DFT results

Within r2SCAN+U+rVV10 shifted to the HSE06 gap, Tl₂HgMnBr₆ (P-1) is found to have a RI at 589 nm (vibration direction 56° from b) of 2.29, a RI at 589 nm (34° from the c axis) of 2.31 and a refractive index at 589 nm in a direction 27° from the a axis of 2.41.
Within r2SCAN shifted to the HSE06 gap, Zr₂ON₂ (Cc) is found to have a refractive index at 589 nm in a direction 61° from the a axis of 2.63, a refractive index along the b axis at 589 nm of 2.83 and a RI at 589 nm (28° from the c axis) of 2.85.